RPBE on rescaled PBEsol geometries run on elemental ruthenium (Ru) (P63/mmc, #194), adsorbed C* on the (0001) facet, unreconstructed, with the A step (close-packed, with a square microfacet), on the vicinal (01-19) surface with terraces 10.5 Å wide on average, between A and B steps in turn, one C per 8.1 Å of step (remark: not checked against measurements; the binding is too near zero to tell its sign) finished: step-edge binding energy E_b (most favourable terrace site to most favourable step site, positive for attraction to the step) = 0.03 eV, change in step line energy upon C segregation from the terrace to the step edge = -4 meV/Å, log₁₀ of the step/terrace Boltzmann population ratio per site at 25 °C (lowest-energy site of each, dilute limit) = 0.6, log₁₀ of the step/terrace Boltzmann population ratio per site at 200 °C (lowest-energy site of each, dilute limit) = 0.4, log₁₀ of the step/terrace Boltzmann population ratio per site at 400 °C (lowest-energy site of each, dilute limit) = 0.2